Calculated properties

## trigonal Ge6 Pb2 Si3 Sn1 [P31m], -2.4% equibiaxial strain in (0001), other strain components zero
r²SCAN results
lowest optical phonon at the zone centre (negative if imaginary): 40.36 cm⁻¹

## SnSiGe2 [I-42d], -1% uniaxial strain along [001]
PET-MAD-S 1.6 (machine-learned potential) results
lowest optical phonon at the zone centre (negative if imaginary): 72.74 cm⁻¹

## hexagonal Hf3 N8 Si3 [P-6], same cell size and shape as Ge3Si3N8
PET-OMat-S+D3(BJ) (machine-learned potential) results
lowest optical phonon at the zone centre (negative if imaginary): -443.4 cm⁻¹

## cubic lanthanum hexaboride [Pm-3m]
r²SCAN results
lowest optical phonon at the zone centre (negative if imaginary): 191.0 cm⁻¹

## tetragonal Mg1 O4 Pb3 [P4/mmm]
rVV10 results
lowest optical phonon at the zone centre (negative if imaginary): -275.5 cm⁻¹

## Hg2MgS2Se [I-4m2]
GGA-PBEsol results
lowest optical phonon at the zone centre (negative if imaginary): 19.00 cm⁻¹

## tetragonal Au2 Li1 Na1 Se2 [P4mm]
PET-OMat-S (machine-learned potential) results
lowest optical phonon at the zone centre (negative if imaginary): -78.84 cm⁻¹

## zinc-blende mercuric selenide [F-43m], +2.4% isotropic strain within the (001) plane
r²SCAN results
remark: doubtful: differences from other cells or methods may come from unequal k-meshes, smearings or other settings
lowest optical phonon at the zone centre (negative if imaginary): 105.7 cm⁻¹

## Al3PAs2 [I-4m2]
r²SCAN+rVV10 results
lowest optical phonon at the zone centre (negative if imaginary): 91.90 cm⁻¹

## tetragonal Se5 V2 [I4/mmm]
PET-MAD-S 1.6 (machine-learned potential) results
lowest optical phonon at the zone centre (negative if imaginary): 37.93 cm⁻¹

## CsRbGeI6 [F-43m]
GGA-PBEsol results
lowest optical phonon at the zone centre (negative if imaginary): 19.01 cm⁻¹

## indium(II) telluride, two-dimensional crystal
PBE+D3(BJ)+SOC results
lowest optical phonon at the zone centre (negative if imaginary): 30.04 cm⁻¹

## orthorhombic Ge2 Nb1 Ti1 [Cmmm]
PET-OMAD-S (machine-learned potential) results
lowest optical phonon at the zone centre (negative if imaginary): -32.57 cm⁻¹

## orthorhombic Al6 As3 P1 Sb2 [Pmm2]
LDA results
lowest optical phonon at the zone centre (negative if imaginary): 49.61 cm⁻¹

## orthorhombic titanium monosilicide [Cmmm], uniaxial strain ε = -3.6% along [001]
MACE-MPA-0 (machine-learned potential) results
lowest optical phonon at the zone centre (negative if imaginary): 158.7 cm⁻¹

## tetragonal titanium orthosilicate [I41md]
rigid-ion Morse (force field) results
lowest optical phonon at the zone centre (negative if imaginary): -50.99 cm⁻¹